DFT results

Q: What does HSE06 give for V substituting for W (next to 6 Se) in W3MoSe3Te5 (P3m1) (1 in 9) (remark: doubtful: it includes the strain energy of another functional's geometry)?
A: The ΔE_sub is -0.48 eV.

Q: What does HSE06 give for a Sb dopant on a Se site in Zn4S2SeTe (I-4) (sublattice concentration 1/5)?
A: The ΔE_sub is 2.67 eV.

Q: What does MS-B86bl give for neutral interstitial Pd in YAgPd6O8 (Pm-3) (vs. pure elements, 32 atoms/cell) (remark: doubtful: it includes the strain energy of another functional's geometry)?
A: The formation energy E_f is 3.64 eV.

Q: What does r2SCAN+D3(BJ) give for SrAuP (I41md)?
A: The atomic volume is 22.7 Å3/atom.

Task: estimate the HSE06 result for a neutral Zr-on-Pt antisite (site 2 of 4) in ZrTi3Pt4Si4 (Pm) (24-atom cell, from the pure elements) (remark: doubtful: it includes the strain energy of another functional's geometry).
Answer: formation energy E_f 2.88 eV

Q: What does PBEsol+DMFT give for neutral Ta on the Al site (next to 6 Al and 6 Ta) in TiTaAlC (P-6m2) (32-site supercell)?
A: The largest long-lived d-shell local moment in the paramagnetic state is 0.085 Bohr magnetons and the maximum short-time (τ = 0) d-shell moment is 1.553 Bohr magnetons.

Q: What does PET-OMat-S (machine-learned potential) give for Hf3Ni2Zn9 (Immm)?
A: The compression modulus is 115 GPa.

Task: estimate the revTPSS result for Mg3WO6 (P21/c).
Answer: computed largest spacing between adjacent energy levels near the Fermi level 3.188 eV and computed energy gap between occupied and unoccupied states 3.188 eV

Q: What does TM give for HfNi6Sb (P4/mmm)?
A: The computed bandgap is 0.00 eV.

Q: What does r2SCAN give for neutral Ni on the Ag site in CoNi2AgAl4 (P4/mmm) (32-site supercell)?
A: The average outward relaxation of the first-neighbor shell around the defect is -0.052 angstrom and the maximum host-atom displacement is 0.088 angstrom.

Task: estimate the HSE06 result for Rb3BiS4 (I-43m).
Answer: atomic volume 34.1 Å3/atom

Q: What does HSE06 give for Ba2AgO2F (R-3m)?
A: The C44 is 12.11 GPa, the Poisson's ratio (Voigt–Reuss–Hill average) is 0.372, the longitudinal wave velocity of the polycrystalline aggregate is 3.550 km s⁻¹, the speed of sound (shear waves, polycrystal) is 1.604 km s⁻¹ and the Θ_D (elastic) is 189.8 K.